{"compound": "O vacancy near the amorphous SiO2/β-Ga2O3(-201) interface", "system": "site with 3 Ga nearest neighbours, 3.8 Å into β-Ga2O3 from interface 2", "method": "HISS", "remark": "one site in one model; a metastable level in HSE06; the same calculation in HSE06 missed its lab check", "(+2/+1) defect level above EV of β-Ga2O3 [eV]": 3.79, "(+1/0) defect level above EV of β-Ga2O3 [eV]": 3.00}
{"compound": "Sn on Ga's site with added H near the interface of amorphous Al2O3 on β-Ga2O3(-201)", "system": "at a depth of 0.5 Å inside the β-Ga2O3, measured from interface 1", "method": "DFT (r2SCAN)", "remark": "one site in one model; one charge is only metastable; the same calculation in HSE06 missed its lab check", "(+2/+1) defect level above EV of β-Ga2O3 [eV]": 3.27}